First-principles data

[PBE0@PBE] Si2N2O (Cmc21), (010) surface, 8.3 Å film: conduction band minimum below the vacuum level = 2.72 eV
[MACE-MPA-0 (machine-learned potential)] HfMoN2 (P-6): enthalpy of formation = -0.88 eV atom⁻¹
[PET-OMAD-S (machine-learned potential)] Mg2Zn2STe3(010) slab (Cm), slab thickness = 10.6 Å: surface energy = 0.29 J/m²
[HSEsol] cesium tin(IV) chloride(111) slab (Fm-3m), slab thickness = 5.8 Å: IP = 7.79 eV